Simulation summary

formula & symmetry & method & nearest neighbours (Cd–P) [Å] & nearest neighbours (Na–P) [Å] \\
\hline
NaCd$_4$P$_3$ & R$\bar{3}$m, No. 166 & r²SCAN & 2.55 & 3.12 \\